DFT results

ωB97X-D3(BJ) run on the gas-phase protolysis Ta(CH3O)3(OH)2 + H2O → Ta(CH3O)2(OH)3 + CH3OH finished: Ta-O distance (reacting bond in the first reactant) = 1.89 Å, Ta-O Mayer bond order (reacting bond in the first reactant) = 1.10, Hirshfeld charge on the Ta in the first reactant = 0.87 e, H-O distance (reacting bond in the second reactant) = 0.96 Å, H-O Mayer bond order (reacting bond in the second reactant) = 1.00